| Crystal | Symmetry | Case | Functional | Remark | Result |
|---|---|---|---|---|---|
| reaction TiCpCl3* → TiCpCl2* + Cl* on Si-terminated C54-TiSi2(111) precovered with 8.8 Cl per nm² | - | 1.36 nm² of surface per periodic cell | rev-vdW-DF2 | this method missed its lab check on clean surfaces' barriers; the surface itself rearranges; the layer rearranges into a lower form than its reference; the layer has a lower arrangement that the search missed; counts from the reactant's rearranged layer; the top may be too high, as its layer is in a higher form than the reactant's; the search may have missed a lower arrangement of the layer; may include a further rebuilding of the surface; no saddle, and the path may rise further | maximum energy along the proposed reaction path, relative to the adsorbed reactant 1.98 eV |
| one zirconium atom on an unsupported 1T-HfSe$_{2}$ monolayer with two selenium vacancies, one on each side, at the closest possible distance | - | at the site where it adsorbs | r2SCAN+rVV10 | - | Bader effective charge of Zr, positive for electron loss 0.65 e; nearest-neighbour Zr–Se distance 2.60 Å; nearest-neighbour Zr–Hf distance 2.95 Å |
| bare Si(100) slab with p(2×2) dimer buckling | - | C atom (in C8H21N2Si; bonded to 3 C and N; C-C 1.52 to 1.53 Å, C-N 1.53 Å) of reacted SiH2(NHtBu)2 (split into C8H21N2Si (on Si) and H (on Si)), coverage 0.42 × 10¹⁴ cm⁻² | HSE06 ΔSCF on r2SCAN+rVV10 geometries | not checked against measurements; other products may be lower | core-level C 1s binding-energy shift (relative to C bonded to N and 3 C in gaseous SiH2(NHtBu)2) 0.19 eV |
| amorphous In-Zn oxide (In:Zn = 5:1) | - | In atom (bonded to 6 O; 3.15 Å from the defect) at an O vacancy holding two H (charge +2; as one H on metal and a hydroxyl; the missing O was bonded to 3 In; nearest metals In at 1.9 Å, In at 2.2 Å, In at 2.7 Å, In at 3.1 Å and In at 3.3 Å) | r2SCAN meta-GGA | such values missed their lab check, which had only other elements; a learned potential made the glass | C_Q (e²qQ/h) of ¹¹⁵In 90 MHz; quadrupole asymmetry parameter η 0.46 |
| a shorted capacitor of polar (Pca21) Hf0.5Zr0.5O2 (001) between RhAl(110) electrodes | - | 8 cation planes thick, ordered alloy, CsCl-type RhAl strained to fit the film, abrupt single-domain model, polarization counted from cubic fluorite | TASK on r2SCAN+rVV10 geometries | not checked against measurements | through-thickness electric field in the film (positive along P, negative against it) 4.1 MV/cm |
| amorphous InGaZnO_x (In/Ga/Zn molar ratio 5/1/3) | - | O atom (bonded to 2 In and 2 Zn; 2.40 Å from the defect) at interstitial H (charge -1; as H on metal; nearest metals Zn at 1.7 Å, In at 1.9 Å, Zn at 2.6 Å, In at 3.2 Å and In at 3.3 Å) | LAK on r2SCAN geometries | such values missed their lab check; a learned potential made the glass; usually not the lowest form at this charge; includes a lasting rearrangement of the glass; the sign means little, as η is near 1 | nuclear quadrupole coupling constant C_Q of ¹⁷O -3.51 MHz |
| pre-reaction complex of the gas-phase protolysis ScBr3 + (CH3)2NNH2 → Sc(CH3N(CH3)NH)Br2 + HBr | - | multiplicity: singlet | ωB97M-V//ωB97X-D3(BJ) | not checked against measurements | ΔH(298 K) relative to separated reactants -186.6 kJ/mol |
| reaction Sc(acac)3* → Sc(CH3C(O)CHC(CH2)O)(acac)2* + H* on Al/Sc-terminated Al3Sc(111) precovered with 10.3 Sc per nm² | - | 2.03 nm² cell, acac: acetylacetonate | RPBE//rev-vdW-DF2 | the surface itself rearranges; it binds differently on the clean surface | change in transition-state energy from the clean surface, with both energies relative to the gas -7.58 eV |
| amorphous In-Zn-O with In:Zn = 1:5 | - | Zn atom (bonded to 5 O; 3.70 Å from the defect) at an O vacancy with one H 2.6 Å away (charge +1; as H on metal; the missing O was bonded to 1 In and 3 Zn; the metals nearest to the vacant site are Zn at 2.4 Å, Zn at 2.6 Å, Zn at 2.7 Å, In at 2.9 Å and Zn at 3.1 Å) | HSE06 on r2SCAN geometries | such values missed their lab check; a learned potential made the glass; includes a lasting rearrangement of the glass | ⁶⁷Zn quadrupolar coupling constant C_Q -22.5 MHz |
| theta-Al2O3 | C2/m | Hf on Al's site next to Hf on Al's site, charge +1, spin 1/2, on the Al site with 6 O at a mean 1.93 Å and the Al site with 6 O at a mean 1.93 Å, about Cs symmetry, nucleus: Al with 4 O at 1.74 to 1.78 Å, 3.28 Å from the atom with the most spin, mean of 2 alike | HSE06 hybrid DFT | - | Voronoi atomic spin population ρ 0.002 electrons; s-orbital spin population in the atom's PAW sphere 0.001 electrons; site-projected net spin of p character (PAW sphere) 0.001 electrons |
| amorphous Ga-Zn-O with Ga:Zn = 5:1 | - | Ga atom (with a share of the trapped electrons; neighbours O at 1.93, 1.95 and 1.97 Å; nearest metal Zn at 2.60 Å; 1.29 Å from the defect) at an O vacancy (charge 0; the missing O was bonded to 2 Ga and 1 Zn; nearest metals Ga at 1.3 Å, Zn at 1.8 Å, Ga at 2.4 Å, Ga at 2.9 Å and Zn at 3.5 Å) | LAK ΔSCF on r2SCAN geometries | not checked against measurements; a learned potential made the glass | gallium 2p core-level binding energy minus its mean value in the film without defects -0.69 eV |
| amorphous Ga-Zn-O with Ga:Zn = 1:5 | - | Ga atom (bonded to 4 O at 1.82 to 1.87 Å), pristine structure from quench run 7 | HSE06 on r2SCAN geometries | such values missed their lab check; a learned potential made the glass; the sign means little, as η is near 1 | ⁷¹Ga quadrupolar coupling constant C_Q 8.3 MHz |
| wurtzite AlN with Be on 4.17% of the cation sites and Zr on 4.17% of the cation sites | - | stress-free, one quasi-random Al44Be2Zr2N48 cell, uniform polarization reversal through the layered hexagonal structure | r2SCAN+rVV10 | this method missed its lab check; real films switch at far lower fields | homogeneous-switching coercive field from the path's steepest slope, forward 26.9 MV/cm; theoretical intrinsic coercivity from the steepest slope of the polarization-reversal path, backward 27.4 MV/cm |
| HfSiO$_{4}$ (hafnium orthosilicate) | I4$_{1}$/amd | titanium incorporated on the hafnium sublattice complexed with phosphorus incorporated on the silicon sublattice, charge -1, spin 1, about Cs symmetry, nucleus: O with 1 Si at 1.60 Å, 1 Hf at 2.16 Å and 1 Ti at 2.19 Å, 2.19 Å from the atom with the most spin, mean of 2 alike | HSE06 hybrid DFT | - | site-projected net spin of p character (PAW sphere) -0.001 electrons |
| the reaction Al(N(CH3)2)3Cl* → Al(N(CH3)2)3* + Cl* on Al/Cu-terminated η2-CuAl(001) (axes b < c < a) | - | - | rev-vdW-DF2 | this method missed its lab check | transition-state energy relative to the adsorbed reactant 1.11 eV |
| amorphous InGaZnO_x (In/Ga/Zn molar ratio 1/2/1) | - | Ga atom (neighbours O at 1.83, 1.92, 1.94 and 1.99 Å; H at 1.70 Å; nearest metal Ga at 2.97 Å; 1.7 Å from the defect) at an O vacancy holding two H (charge 0; as two H on metals; the missing O was bonded to 2 In, 1 Ga and 1 Zn; nearest metals Zn at 2.1 Å, In at 2.2 Å, Ga at 2.3 Å, In at 2.4 Å and In at 3.3 Å) | r2SCAN meta-GGA | such values missed their lab check; a learned potential made the glass | ⁷¹Ga quadrupolar coupling constant C_Q -21.6 MHz; quadrupole asymmetry parameter η 0.69 |
| polar orthorhombic hafnium dioxide | Pca2$_{1}$ | tantalum incorporated on the hafnium sublattice complexed with strontium incorporated on the hafnium sublattice, charge 0, spin 1/2, about C1 symmetry, nucleus: Hf with 7 O at 2.01 to 2.31 Å, 2.08 Å from the atom with the most spin | r2SCAN on HSE06 geometries | this charge is never the stable one; the electron may be partly the host's own; the isotropic part lacks core polarization | A$_{iso}$(¹⁷⁷Hf) -22.0 MHz; ¹⁷⁷Hf anisotropic hyperfine parameter b (A∥ = a + 2b) -0.86 MHz |
| HCOOH(ads) → COOH(ads) + H(ads) on Ru(10$\bar{1}$5) at a C$_{2}$H$_{5}$ precoverage of 5.9 nm⁻² | - | 1.35 nm² of surface per periodic cell | rev-vdW-DF2 | the layer has a lower arrangement that the search missed; the search may have missed a lower arrangement of the layer | TS C···H distance (bond cleavage) 1.34 Å; magnitude of the imaginary frequency at the transition state in the rigid-slab approximation 336 cm⁻¹; Bader charge on the adsorbate in the transition state (net) -0.52 e; ZPE correction to the forward barrier -0.10 eV |
| reaction SiH$_{3}$Cl* → SiH$_{2}$Cl* + H* on Ni-terminated δ-Ni$_{2}$Si(100) (axes b < a < c) precovered with 5.7 CO per nm² | - | 1.05 nm² of surface per periodic cell | RPBE//rev-vdW-DF2 | the layer rearranges into a higher form than its reference, and a lower one may exist; it may split as it lands; the top lies below the separated reactants or products | transition-state energy relative to the adsorbed reactant 0.06 eV |
| LaCl$_{3}$(10$\bar{1}$0) | - | reaction La* + 3 Cl* + 3 CF3COOH(g) → La vacancy + La(CF3COO)3(g) + 3 HCl(g) at a top La atom (originally bonded to 8 Cl), simulation cell with a 1.96 nm² cross-section parallel to the surface | ωB97M-V//r2SCAN+rVV10 | r2SCAN+rVV10 missed its lab check on which materials etch | ΔE$_{rxn}$ per atom removed (overall reaction) 4.82 eV |
| S on the Si site at the (101) twin boundary in MnP-type NiSi | - | solute swapped for a Si atom 2.6 Å from the plane of the boundary, one per 1.01 nm² of boundary area | r2SCAN meta-GGA | not checked against measurements | segregation energy from substitutional solution in the NiSi bulk (negative when the solute is bound) -0.32 eV |
| ordered PbZr$_{0.5}$Ti$_{0.5}$O$_{3}$ | R3m | silver incorporated on the titanium sublattice | r2SCAN meta-GGA | - | net atomic charge of Ag from Bader analysis, defect charge state 0 1.45 e; net atomic charge of Ag from Bader analysis, defect charge state -2 1.04 e; net atomic charge of Ag from Bader analysis, defect charge state -3 0.61 e |
| amorphous phase of MgSiO$_{3}$ | - | one Ar atom, at one cell's bottleneck, in a ring of 3 Mg, 3 Si and 6 O atoms, centred 2.03 Å from the nearest atom of the undisturbed glass, closest contact Ar to O 2.45 Å | r2SCAN+rVV10 | a learned potential made the glass; bonds of the glass change; one of the path's saddles is unconfirmed, so the barrier may be too low; a lower path may be missing | diffusion jump length λ 5.6 Å; greatest start-to-end displacement of an atom of the glass matrix in the activated hop 1.2 Å; E$_{m}$ of that single hop from its higher-energy site (coarser settings) 1.08 eV; single-jump E$_{a}$ from the more stable side (coarser settings) 2.68 eV |
| the gas-phase ion-pair formation e⁻ + MoCpCl(CO) → MoCl(CO)⁺ + Cp⁻ + e⁻ | - | - | CCSD(T)//ωB97X-D3(BJ) | not checked against measurements; some of this molecule's thresholds have a large triples correction | thermodynamic energy threshold E$_{thr}$ at 0 K 10.21 eV |
| reaction Hf(HBr)N* → HfN* + HBr* on Hf/N-terminated HfN(100) | - | - | optB88-vdW//rev-vdW-DF2 | the same calculation in rev-vdW-DF2 missed its lab check; freeing the products takes more than this barrier; a reactant or product has no intact minimum; further bonds break past the saddle | transition-state energy relative to the adsorbed reactant 0.21 eV |
| strontium-doped tetragonal Hf$_{0.5}$Zr$_{0.5}$O$_{2}$ (space group P42/nmc) with Sr on 6.25% of its cation sites and compensating vacancies on 3.12% of its O sites | - | on a (001) polar-phase template at +2% epitaxial strain, in its own energetically favored orientation, one Hf$_{15}$Zr$_{15}$Sr$_{2}$O$_{62}$ quasirandom configuration | HSE06 on r2SCAN+rVV10 geometries | not checked against measurements; the tetragonal cell is distorted, and is tetragonal only on average | highest occupied level relative to that of the polar Pca2_1 film, aligned at the anions -0.08 eV; CBO with respect to the polar Pca21 film, aligned at the anions 0.50 eV |
| aqueous cleavage of the Si-H bond of Si(OH)3-H by F⁻ with NH4⁺ | - | reactants plus 3 explicit H2O, preformed etchant complex conc. 1 M, associative mechanism | LC-ωPBE-D3(BJ)/SMD//B3LYP-D4 | this method missed its lab check; the change with temperature is unreliable | decadic logarithm of the Eyring–Polanyi rate per bond in s⁻¹ at 80 °C with the pre-formed etchant complex at 1 mol dm⁻³ -0.9 |
| gaseous Cr(CO)5(PH3) | - | name: pentacarbonyl(phosphine)chromium | ωB97X-D3(BJ) | - | maximum bond angle θ(C-Cr-P) 179 deg |
| amorphous In-Ga-Zn oxide (In:Ga:Zn = 1:3:6) | - | In atom (with a share of the trapped electrons; neighbours O at 2.11, 2.19 and 2.19 Å; nearest metal Zn at 2.60 Å; 2.87 Å from the defect) at interstitial H (charge -1; as a hydroxyl; nearest metals Ga at 2.5 Å, Zn at 2.7 Å, Ga at 2.8 Å, Zn at 2.9 Å and In at 2.9 Å) | HSE06 ΔSCF on r2SCAN geometries | not checked against measurements; a learned potential made the glass; metals trap two of the electrons, and in HSE06 such forms are almost never as stable as charge +1; includes a lasting rearrangement of the glass; without the cell's charged background, about 0.2 eV higher per unit of positive charge | indium 3d core-level binding energy minus its mean value in the film without defects -0.58 eV |
| LiNbO3-type lithium tantalate | - | nickel incorporated on the lithium sublattice, Δμ$_{i}$ = 0 for all elements, relative to the elemental phases | rev-vdW-DF2 with HSE06 band edges | not checked against measurements | defect formation energy E^f for a mid-gap Fermi level 2.87 eV; most stable charge state with the Fermi level at midgap 1 e |
| monoclinic (P21/c) HfO2 with Ba on 6.25% of the cation sites and W on 6.25% of the cation sites | - | stress-free, one quasi-random Hf28Ba2W2O64 cell | r2SCAN meta-GGA | not checked against measurements | mean electronic dielectric constant 4.60 |
| zinc-blende AlP | F-43m | B on P's site | HSE06 hybrid DFT | a charge may not be stable | most positive stable charge state 1 e |